First-principles data

[transition-state theory on r2SCAN+rVV10 (no better than guessing on published processes)] bare Cu(111) versus methylated amorphous SiO2 (a model of SiOCH), with 2.8 Si-CH3 and 1.4 OH per nm², initial uptake of bis(acetylacetonato)dicarbonylruthenium with no inhibitor, precursor at 10 Pa (remark: this method missed its lab check on sticking probabilities; first steps on ideal surfaces, not a film's selectivity; one patch of a glass that a learned potential made; the limits are for a further step that takes 1 s or no time; the slab may have a lower form; this approach missed its lab check on selectivity; uptake on Cu(111) may be too high): log10 uptake-rate ratio, Cu(111) over SiOCH, at 150 °C (lower bound) = 10.5, orders of magnitude by which uptake on Cu(111) is faster than on SiOCH at 150 °C, upper limit = 12.1